Computed values

Q: What does GGA-PBEsol give for InGaSbBi (R3m) (2 + 2 superlattice)?
A: The electronic DOS in a window of about ±0.4 eV centered on the Fermi energy is 0.107 states/eV per atom.

Task: estimate the GGA-PBEsol result for VCo3 (I4/mmm).
Answer: electronic DOS in a window of about ±0.4 eV centered on the Fermi energy 1.198 states/eV per atom, degree of spin polarisation around EF -21.42 % and largest local magnetic moment (spin contribution) 0.931 Bohr magnetons

Task: estimate the GGA-PBE result for Co2AgPd (P-6m2) (1 + 1 superlattice).
Answer: electronic DOS in a window of about ±0.4 eV centered on the Fermi energy 1.133 states/eV per atom, degree of spin polarisation around EF -73.28 % and largest local magnetic moment (spin contribution) 1.862 Bohr magnetons

Q: What does r²SCAN give for HfMoN2 (P-3m1)?
A: The electronic DOS in a window of about ±0.4 eV centered on the Fermi energy is 0.322 states/eV per atom.

Q: What does GGA-PBEsol give for TiAl (P4/mmm) (3 + 3 superlattice)?
A: The electronic DOS in a window of about ±0.4 eV centered on the Fermi energy is 0.952 states/eV per atom, the isotropically averaged Drude plasma energy is 4.251 eV, the basal-plane Drude plasma energy ħω_p is 4.463 eV, the ħω_p,c is 3.791 eV, the product of resistivity and electron mean free path, averaged over directions is 10.87 10⁻¹⁶ Ω m² and the basal-plane ρλ is 9.541 10⁻¹⁶ Ω m².

Task: estimate the r²SCAN result for YNiO3 (P63/mmc) (remark: doubtful).
Answer: electronic DOS in a window of about ±0.4 eV centered on the Fermi energy 0.417 states/eV per atom

Q: What does SCAN give for TaMoS4 (P-6m2) (remark: doubtful)?
A: The electronic DOS in a window of about ±0.4 eV centered on the Fermi energy is 0.318 states/eV per atom.

Task: estimate the r²SCAN result for LiAl3 (I4/mmm).
Answer: electronic DOS in a window of about ±0.4 eV centered on the Fermi energy 0.321 states/eV per atom

Task: estimate the GGA-PBEsol result for AgAuCu2Sn2 (P4/mmm) (2 + 2 superlattice).
Answer: electronic DOS in a window of about ±0.4 eV centered on the Fermi energy 0.324 states/eV per atom

Q: What does PBE+D3(BJ) give for In3NPSb (P3m1)?
A: The electronic DOS in a window of about ±0.4 eV centered on the Fermi energy is 0.211 states/eV per atom.

Q: What does GGA-PBEsol give for TaNbW4 (Cmmm) (1 + 1 superlattice)?
A: The electronic DOS in a window of about ±0.4 eV centered on the Fermi energy is 0.476 states/eV per atom.

Task: estimate the PBEsol+D3 result for CuPt-type Ga2AsSb.
Answer: electronic DOS in a window of about ±0.4 eV centered on the Fermi energy 0.056 states/eV per atom

Task: estimate the GGA-PBE result for CaF2-type NiSi2.
Answer: electronic DOS in a window of about ±0.4 eV centered on the Fermi energy 0.288 states/eV per atom

Q: What does DFT-LDA give for MnP-type PdGe (Pnma)?
A: The electronic DOS in a window of about ±0.4 eV centered on the Fermi energy is 0.304 states/eV per atom.

Task: estimate the DFT-LDA result for antiperovskite CdCNi3 (remark: doubtful).
Answer: electronic DOS in a window of about ±0.4 eV centered on the Fermi energy 0.650 states/eV per atom

Q: What does LDA (VWN) give for Cd2AsH (P4/mmm)?
A: The electronic DOS in a window of about ±0.4 eV centered on the Fermi energy is 0.269 states/eV per atom.

Task: estimate the r²SCAN result for V2CP MAX phase.
Answer: electronic DOS in a window of about ±0.4 eV centered on the Fermi energy 0.455 states/eV per atom

Q: What does WC give for TaNbSi2C4 (P3m1) (1 + 1 superlattice)?
A: The electronic DOS in a window of about ±0.4 eV centered on the Fermi energy is 0.369 states/eV per atom.

Task: estimate the rSCAN result for AgPt (P3m1) (2 + 2 superlattice).
Answer: electronic DOS in a window of about ±0.4 eV centered on the Fermi energy 0.656 states/eV per atom

Task: estimate the GGA-PBEsol result for Pt3PdSi4 (Pm).
Answer: electronic DOS in a window of about ±0.4 eV centered on the Fermi energy 0.245 states/eV per atom

Q: What does DFT-LDA give for CoNiGeSi (Pmm2)?
A: The electronic DOS in a window of about ±0.4 eV centered on the Fermi energy is 0.536 states/eV per atom.

Q: What does r²SCAN+rVV10 give for HfTiBC (Pmc21) (1 + 1 superlattice)?
A: The electronic DOS in a window of about ±0.4 eV centered on the Fermi energy is 0.272 states/eV per atom.

Task: estimate the GGA-PBE result for TaSF2 (P4/mmm) (remark: doubtful).
Answer: electronic DOS in a window of about ±0.4 eV centered on the Fermi energy 0.444 states/eV per atom

Q: What does GGA-PBE give for CdHgO2 (P4/mmm) (1 + 1 superlattice) (remark: doubtful: the average over energy may be far from the value at the Fermi level itself, and can even change the other way)?
A: The electronic DOS in a window of about ±0.4 eV centered on the Fermi energy is 0.127 states/eV per atom.